Simulation summary

- C16H11IO (P1), at 1 GPa: HSE06+D3(BJ) mean electron mass 2.34 electron masses
- ordered In₀.₅Ga₀.₅P₀.₇₅As₀.₂₅ (Pm, monoclinic), (001) in-plane biaxial strain of -0.75%: r2SCAN+rVV10 mean electron mass 0.09 electron masses
- ordered NaTa₀.₅Nb₀.₅O₃ (R3, rhombohedral): DFT (r2SCAN) mean electron mass 0.76 electron masses
- BiSeI (P2₁/m, monoclinic), (100) in-plane biaxial strain of +0.5%: DFT (LDA) mean electron mass 0.22 electron masses